First-principles data

P42/mnm MoO2(101) on Fd-3m MgAl2O4(111) was studied in r2SCAN+rVV10 (remark: this method failed a lab check: work of separation), where its ideal work of separation (W<sub>sep</sub>) equals 1.89 J/m^2.

a TmAu(111)/nickel(111) stack was studied in r2SCAN+rVV10, where its ideal work of separation (W<sub>sep</sub>) equals 3.13 J/m^2, its shortest distance across the interface equals 2.56 Å and its work function difference (TmAu minus Ni) equals -1.27 eV.